Simulation summary

compound	case	functional	remark	reaction energy (each species adsorbed separately) [eV]
the reaction O3* → O2* + O* on Rh(211) precovered with 1.7 (MeCp) per nm²	1.78 nm² cell	optB88-vdW//rev-vdW-DF2	not checked against measurements; an adsorbed state may be short-lived; it may split as it lands; the layer rearranges into a lower form than its reference; the layer has a lower arrangement that the search missed	-2.72